Computed values

compound & space group & case & functional & remark & minimum anti-site pair energy [eV] \\
\hline
orthorhombic Cu$_5$Y$_3$ & Pnma, orthorhombic & elements: metals & r²SCAN & - & 1.71 \\
orthorhombic NiSc$_2$Si$_6$ & Cmmm, orthorhombic & elements: metals & r²SCAN & - & 2.45 \\
cubic Al$_2$Y$_6$N & Fm$\bar{3}$m, cubic & - & r²SCAN & - & 2.43 \\
tetragonal BiY$_2$N & P4/nmm, tetragonal & elements: metals & r²SCAN & - & 7.97 \\
D022 Al$_3$Ta & I4/mmm, tetragonal & - & r²SCAN & - & 3.62 \\
orthorhombic IrBaSi & Cmce, orthorhombic & - & r²SCAN & - & 2.29 \\
orthorhombic PtCa$_2$Si & Cmcm, orthorhombic & elements: metals & r²SCAN & - & 0.92 \\
YFe4Pt2 & P42/mnm & elements: metals & r²SCAN & - & 0.96 \\
hexagonal NbRbTe$_2$ & P6$_3$/mmc, hexagonal & elements: metals & r²SCAN+rVV10 & - & 3.86 \\
tetragonal Hf$_2$N$_2$Te & P4$_2$/nmc, tetragonal & elements: metals & r²SCAN & - & 10.69 \\
inverse spinel Ga$_2$NiO$_4$ & Imma, orthorhombic & elements: metals & r²SCAN & - & 0.13 \\
orthorhombic CuBi$_2$CsSe$_4$ & Cmc2$_1$, orthorhombic & elements: metals & r²SCAN+rVV10 & - & 1.55 \\
tetragonal SrLi$_2$B$_{14}$ & P4/mbm, tetragonal & elements: metals & r²SCAN & - & 2.14 \\
rhombohedral HfMgO$_3$ & R$\bar{3}$, rhombohedral & elements: metals & r²SCAN & - & 0.49 \\
rhombohedral Al$_2$Ca$_2$Ge$_2$Te & R$\bar{3}$m, rhombohedral & elements: metals & r²SCAN & - & 2.28 \\
Ag2SnTe2S & Cmc21 & - & r²SCAN+rVV10 & - & 1.23 \\
orthorhombic MgCs$_2$Ge & Cmcm, orthorhombic & elements: metals & r²SCAN & - & 1.05 \\
BaCu2GeSe2S2 & P3121 & elements: metals & r²SCAN & another defect is cheaper & 2.23 \\
ThAuH & Cmcm & - & r²SCAN & - & 3.34 \\
Ni8Cu & Immm & elements: metals & r²SCAN & - & -0.03 \\
cubic RuTeSe & P2$_1$3, cubic & elements: metals & r²SCAN & - & 5.14 \\
Sc3Zn3N & Fd-3m & - & r²SCAN & - & 3.83 \\
rhombohedral AuMnS$_2$ & R$\bar{3}$m, rhombohedral & elements: metals & r²SCAN & - & 1.73 \\
V-phase AlSc$_2$Si$_2$ & - & elements: metals & r²SCAN & - & 1.47 \\
tetragonal Al$_4$Ba & I4/mmm, tetragonal & - & r²SCAN & another defect is cheaper & 4.18 \\
CuIn2AsSe2 & I-4m2 & - & r²SCAN+rVV10 & - & 0.40 \\
orthorhombic Mg$_{24}$Sr$_5$Si$_{18}$ & Cmmm, orthorhombic & elements: metals & DFT-LDA & - & 1.56 \\
trigonal Zn$_2$SrAs$_2$ & P$\bar{3}$m1, trigonal & elements: metals & r²SCAN & - & 3.50 \\
Zr3Al2O & P4132 & - & r²SCAN & - & 2.97 \\
trigonal BiBeSrH & P$\bar{3}$m1, trigonal & elements: metals & r²SCAN & another defect is cheaper & 4.16 \\
FeNiSb & F-43m & elements: metals & r²SCAN & - & 1.04 \\
orthorhombic IrTh & Cmcm, orthorhombic & elements: metals & r²SCAN & another defect is cheaper & 6.45 \\